According to r2SCAN+rVV10, KSnSb in P6_3mc has a calculated minimum direct band gap of 0.63 eV. At the r²SCAN level, LiAl2Te3I in Cm shows an electronic dielectric permittivity εel (r2SCAN meta-GGA) of 5.36. According to r²SCAN, Sr2BN2Cl in Pnma has a net magnetization of 0.00 μB per atom. According to r²SCAN, Sr3Ga2O6 in P-1 has a volume per atom of 16.0 Å3/atom.